NbAs2 (C2/m), (110) surface, 9.3 Å film / PET-MAD-S 1.6 (machine-learned potential) / surface energy γ 1.43 J m⁻²
Pb₂PF (R3̄m), (112̄0) face, 8.3 Å thick film / DFT (LDA) (remark: doubtful: it includes the strain energy of another functional's geometry) / surface energy γ 0.52 J m⁻²
ilmenite-type MgGeO3 (R-3), (11-20) surface, 5.0 Å film / SevenNet-l3i5 (machine-learned potential) / surface energy γ 1.16 J m⁻²
Zr₂CSi (Pmc2₁), (010) face, 10.1 Å thick film / DFT-r2SCAN / surface energy γ 2.10 J m⁻²